YSi2 (P6/mmm), Ge substituting for Si, 25% Ge; DFT-PBE; density of states within about 0.4 eV of the Fermi level: 0.504 states/eV per atom
Ge1 Si3 Ta1 W1 (Amm2), Sn incorporated on the Si sublattice (Sn_Si) (next to 5 Si, 2 Ta and 3 W), 1 in 18; rev-vdW-DF2; density of states within about 0.4 eV of the Fermi level: 0.269 states/eV per atom
Ta-W compound TaW (Cmmm); DFT-PBE; density of states within about 0.4 eV of the Fermi level: 0.729 states/eV per atom
lacunar spinel GaNb4Se8, Te incorporated on the Se sublattice (Te_Se) (3-fold site), 12.5% Te; DFT-PBEsol (remark: doubtful); density of states within about 0.4 eV of the Fermi level: 0.470 states/eV per atom
zirconium cobalt nickel silicide ZrCoNiSi2 (I-4m2), Ta incorporated on the Zr sublattice (Ta_Zr), 1 in 5; DFT-r2SCAN; density of states within about 0.4 eV of the Fermi level: 0.442 states/eV per atom; spin polarisation near the Fermi level: 3.46 %; largest spin moment on one atom: 0.820 μB
2H-niobium diselenide, neutral O interstitial (O_i), 24-atom cell; r²SCAN+D3(BJ); density of states within about 0.4 eV of the Fermi level: 0.468 states/eV per atom
LaIrSi3 (I4mm); optB86b-vdW; density of states within about 0.4 eV of the Fermi level: 0.322 states/eV per atom
scandium titanium nitride ScTiN2 (Pmmn); DFT-PBE; density of states within about 0.4 eV of the Fermi level: 0.305 states/eV per atom
copper cobalt sulfide (CuCo2S4) (Fd-3m); WC; density of states within about 0.4 eV of the Fermi level: 0.488 states/eV per atom
palladium silicide (Pd2Si) (P31m), neutral Si vacancy defect (Vac_Si) (site 1 of 2), 27-atom cell; DFT-PBEsol; density of states within about 0.4 eV of the Fermi level: 0.333 states/eV per atom
C11b tungsten disilicide, neutral W vacancy defect (Vac_W), under +1% of biaxial strain in the (001) plane, 27-atom cell; DFT-r2SCAN; density of states within about 0.4 eV of the Fermi level: 0.148 states/eV per atom
tin monoxide (SnO), F incorporated on the O sublattice (F_O) in a sheet, 5.56% F; DFT-PBEsol; density of states within about 0.4 eV of the Fermi level: 0.159 states/eV per atom
C1 N2 Nb1 W2 (P-6m2), Ta incorporated on the W sublattice (Ta_W), under -2.4% of biaxial strain in the (0001) plane (on the ordered crystal's own axes), 1 in 8; DFT-PBE; density of states within about 0.4 eV of the Fermi level: 0.219 states/eV per atom
Cr1 Ge2 Se3 (Immm); DFT-r2SCAN; density of states within about 0.4 eV of the Fermi level: 0.257 states/eV per atom; spin polarisation near the Fermi level: 97.97 %; largest spin moment on one atom: 3.846 μB
Zr2AlC MAX phase (P63/mmc); LAK; density of states within about 0.4 eV of the Fermi level: 0.312 states/eV per atom
AlGaNAs (Pmm2); revPBE+D3(BJ) (remark: doubtful); density of states within about 0.4 eV of the Fermi level: 0.127 states/eV per atom
tantalum ruthenium oxide TaRuO4 (Pmmm); LAK; density of states within about 0.4 eV of the Fermi level: 0.489 states/eV per atom
V6SiAs (Pm-3), Al substituting for As, 1 in 4; DFT-r2SCAN (remark: doubtful); density of states within about 0.4 eV of the Fermi level: 0.962 states/eV per atom
hafnium tantalum carbide HfTaC2 (P-4m2); MS2; density of states within about 0.4 eV of the Fermi level: 0.324 states/eV per atom
Br1 In1 P1 Sn1 (R3m), neutral P vacancy defect (Vac_P), 28-atom cell; DFT-PBEsol; density of states within about 0.4 eV of the Fermi level: 0.315 states/eV per atom
Mo1 S2 Se2 Ta1 (P-6m2); vdW-DF-cx (remark: doubtful); density of states within about 0.4 eV of the Fermi level: 0.387 states/eV per atom
aluminum (Al) (Fm-3m); DFT-r2SCAN; density of states within about 0.4 eV of the Fermi level: 0.375 states/eV per atom; shear modulus (Hill average): 39.14 GPa; Young's modulus (Hill average): 102.8 GPa; elastic constant C11: 134.6 GPa; elastic constant C12: 70.52 GPa; elastic constant C44: 44.75 GPa; vs measured: shear modulus = 25 GPa (approximate), Young's modulus = 70 GPa (thin rod), C11 = 108.2 GPa (fcc, single crystal, 298 K), C12 = 60.9 GPa (fcc, single crystal), C44 = 28.3 GPa (fcc, single crystal)
BaLaCuBO5 (P4bm), Ag substituting for Cu, 1 in 4; DFT-PBEsol; density of states within about 0.4 eV of the Fermi level: 0.087 states/eV per atom
Ge1 Pd1 Pt1 Si1 (Pmn21), Ga incorporated on the Ge sublattice (Ga_Ge), 25% Ga; LAK; density of states within about 0.4 eV of the Fermi level: 0.233 states/eV per atom